First-principles data

Crystal & Space group & System & Theory & Mass density [g/cm³] & Average nearest-neighbor distance [angstrom] & Lattice constant a [angstrom] & b lattice parameter [angstrom] & c [angstrom] & Mean separation ⟨d⟩ between titanium and its 6 closest neighbors [angstrom] & experimental value \\
\hline
ZrTiO$_{4}$ & #47 & periodic 1/1 multilayer & HSE06 & 4.857 & 1.999 & 3.109 & 6.663 & 6.702 & 2.002 & ZrTiO4 (orthorhombic, Pbcn): density = 5.06 g/cm³ \\